Crystal & Symmetry & Method & Remark & Formation energy from the elements [eV per atom] \\
\hline
Sc2InAl2N5 & C2/m & DFT-r2SCAN & - & -1.31 \\
ZnHfN2 & P3m1 & r2SCAN+rVV10 & - & -1.23 \\
Y2La4Pd3Pt3 & I4/mmm & r2SCAN+SOC & doubtful: it includes the strain energy of another functional's geometry & -0.99 \\
Zn3Se2Te & C222 & PET-OMAD-S+D3(BJ) (machine-learned potential) & - & -0.49 \\